DFT results

PBEsol run on CdO₂Sn in No. 123 finished: energy of formation = -0.98 eV/atom
PBE run on As₂Mg₄O₉ in No. 147 (remark: doubtful) finished: hole mass (harmonic mean over directions) = 2.371 m_e
EAM (force field) run on Al₃Ni₂ in No. 166, +1% uniaxial strain parallel to [0001] finished: volume = 13.6 Å³/atom
LDA run on BaSe₂SnTe in No. 160 (remark: doubtful: it includes the strain energy of another functional's geometry) finished: energy of formation = -0.80 eV/atom